Task: estimate the r2SCAN result for the nitrogen-nitrogen pair (N_O–N_O) in monoclinic InGaZnO4 (indium gallium zinc oxide) (No. 10) (Ga and Zn ordered in rows, charge -1, C1 symmetry, local vibrational mode: the highest of 2) (remark: its lab check passed, but had no case like this).
Answer: isotope shift of the harmonic wavenumber (¹⁵N in place of ¹⁴N at both of the defect's N) -21.3 cm-1

Task: estimate the transition-state theory on optB88-vdW//r2SCAN+rVV10 result for H2 adsorbed on amorphous SiO2 with 4.1 OH per nm², carrying the product of O-H* + Ru(dmpd)2 → O-Ru(dmpd)* + Hdmpd (1.45 nm² surface unit cell) (remark: not checked against measurements; one patch of a glass that a learned potential made; the precursor's own reaction is doubtful; the slab has a lower form).
Answer: Arrhenius activation energy of molecular desorption (250 °C) 0.39 eV, log10 of the rate constant of molecular desorption in s⁻¹ (150 °C) 10.8, log10 of the rate constant of molecular desorption in s⁻¹ (250 °C) 11.7, log10 of the rate constant of molecular desorption in s⁻¹ (350 °C) 12.3 and log10 of the rate constant of molecular desorption in s⁻¹ (450 °C) 12.8